Computed values

Mg on Ti's site next to a vacancy of O in tetragonal SrTiO3 (I4/mcm) (charge +1, spin 1/2, on the O site with 4 Sr and 2 Ti at a mean 2.49 Å, about C1 symmetry, nucleus: Sr with 11 O at 2.60 to 2.84 Å, 2.6 Å from the atom with the most spin) was studied in DD-PBE0 on HSE06 geometries (remark: this charge is never the stable one; some of the distortion may be the host's own), where its quadrupole coupling eQVzz/h of ⁸⁷Sr equals -28.8 MHz and its net spin on the atom (in its Voronoi cell) equals -0.004 electrons.
Sr on Hf's site next to Sr on Hf's site in HfO2 (Pca21) (charge 0, spin 1, about C1 symmetry, nucleus: Sr with 8 O at 2.31 to 3.09 Å, part of the defect, 3.35 Å from the atom with the most spin) was studied in DD-PBE0 on HSE06 geometries (remark: the electron may be partly the host's own), where its quadrupole coupling eQVzz/h of ⁸⁷Sr equals -56.8 MHz and its net spin on the atom (in its Voronoi cell) equals 0.000 electrons.